Calculated properties

| compound | space group | method | D(E) averaged from about 0.4 eV below to about 0.4 eV above E_F [states/eV per atom] |
|---|---|---|---|
| TaW4Mo | No. 11 | HSE06 | 0.331 |